formula  case  method  remark  result
a parallel bilayer of PtS2 on HfS2 midway between AbC AbC and AbC BcA stacking  sites lettered from the bottom, anions in capitals, strained to a common lattice  rev-vdW-DF2  not checked against measurements; sensitive to the choice of valence shells  interlayer sliding energy measured from the AbC AbC registry 32.96 meV per unit cell; interlayer distance between facing atomic planes 3.045 Å
parallel two-layer stack with HfS2 (AbC) below and SnS2 (BcA) above  sites lettered from the bottom, anions in capitals, strained to a common lattice  HSE06-D3(BJ) on r2SCAN+rVV10 geometries  not checked against measurements; sensitive to the layer spacing, which this method didn't relax  interlayer sliding energy measured from the AbC AbC registry 18.66 meV per unit cell
two-layer SnS2 in parallel orientation (bottom layer AbC, top layer BcA)  sites lettered from the bottom, anions in capitals  HSE06-D3(BJ) on r2SCAN+rVV10 geometries  not checked against measurements; sensitive to the layer spacing, which this method didn't relax  interlayer sliding energy measured from the AbC AbC registry 13.54 meV per unit cell
parallel bilayer of SnSe2 midway between AbC AbC and AbC BcA stacking  sites lettered from the bottom, anions in capitals  optB86b-vdW  not checked against measurements; sensitive to the choice of valence shells  interlayer sliding energy measured from the AbC AbC registry 35.79 meV per unit cell; interlayer distance between facing atomic planes 3.132 Å
parallel bilayer of HfSe2 on ZrSe2 with its upper layer shifted 7/12 of the cell's long diagonal from AbC CaB stacking  sites lettered from the bottom, anions in capitals, strained to a common lattice, AbC AbC is at 1/3  r2SCAN+rVV10  not checked against measurements  interlayer sliding energy measured from the AbC AbC registry 29.42 meV per unit cell; interlayer distance between facing atomic planes 3.280 Å; potential step ΔV (upper minus lower vacuum) 22.1 mV
parallel bilayer of HfSe2 midway between AbC AbC and AbC BcA stacking  sites lettered from the bottom, anions in capitals  optB86b-vdW  not checked against measurements; sensitive to the choice of valence shells  interlayer sliding energy measured from the AbC AbC registry 30.75 meV per unit cell; interlayer distance between facing atomic planes 3.204 Å
parallel bilayer of PtSe2 with its upper layer shifted 7/12 of the cell's long diagonal from AbC CaB stacking  sites lettered from the bottom, anions in capitals, AbC AbC is at 1/3  r2SCAN+rVV10  not checked against measurements  interlayer sliding energy measured from the AbC AbC registry 26.26 meV per unit cell; interlayer distance between facing atomic planes 3.182 Å
a parallel bilayer of ZrSe2 midway between AbC AbC and AbC BcA stacking  sites lettered from the bottom, anions in capitals  optB86b-vdW  not checked against measurements; sensitive to the choice of valence shells  interlayer sliding energy measured from the AbC AbC registry 34.65 meV per unit cell; interlayer distance between facing atomic planes 3.156 Å
parallel two-layer stack with HfSe2 (AbC) below and PtSe2 (BcA) above  sites lettered from the bottom, anions in capitals, strained to a common lattice  r2SCAN+rVV10  not checked against measurements  interlayer sliding energy measured from the AbC AbC registry 18.61 meV per unit cell; interlayer distance between facing atomic planes 3.201 Å; potential step ΔV (upper minus lower vacuum) -33.3 mV; rigid-layer shear mode frequency 11.0 cm-1; LB mode frequency (rigid-layer approximation) 25.6 cm-1; 2D electron density lost by the bottom layer to the top layer 1.30 ×10¹² cm⁻²
parallel bilayer of PtSe2 on ZrS2 with its upper layer shifted 1/6 of the cell's long diagonal from AbC CaB stacking  sites lettered from the bottom, anions in capitals, strained to a common lattice, AbC AbC is at 1/3  r2SCAN+rVV10  not checked against measurements  interlayer sliding energy measured from the AbC AbC registry 54.87 meV per unit cell; interlayer distance between facing atomic planes 3.403 Å; potential step ΔV (upper minus lower vacuum) 102.7 mV
parallel two-layer stack with SnS2 (AbC) below and PtSe2 (BcA) above  sites lettered from the bottom, anions in capitals, strained to a common lattice  r2SCAN+rVV10  not checked against measurements  interlayer sliding energy measured from the AbC AbC registry -7.08 meV per unit cell; interlayer distance between facing atomic planes 3.058 Å; potential step ΔV (upper minus lower vacuum) 11.1 mV; rigid-layer shear mode frequency 17.6 cm-1; LB mode frequency (rigid-layer approximation) 29.7 cm-1; 2D electron density lost by the bottom layer to the top layer -1.31 ×10¹² cm⁻²